DFT results

Zn3InAlSe6 [No. 146] was studied in DFT-PBEsol (remark: doubtful), where its static dielectric constant equals 10.5. Within DFT-PBEsol, Sr2LaNbO6 [C2/m] is found to have a hole mass (harmonic mean over directions) of 3.201 m_e, a shear modulus (Hill average) of 46.23 GPa, a Young's modulus (Hill average) of 124.1 GPa, a Poisson's ratio (Hill average) of 0.342 and a longitudinal speed of sound in a polycrystal of 5.864 km/s. Ag3SbO4 [No. 218] (-1% strain applied along the [110] axis) was studied in hybrid DFT (HSE06) (remark: doubtful), where its calculated smallest direct gap equals 0.824 eV. Within DFT (r2SCAN), MgHg3O4 [No. 115] is found to have a density of 8.904 g/cm³, a mean distance to the nearest neighbour of 2.160 Å, a lattice constant a of 3.467 Å, a lattice constant c of 10.70 Å and a mean distance from the Hg site to its 4 nearest neighbours of 2.267 Å.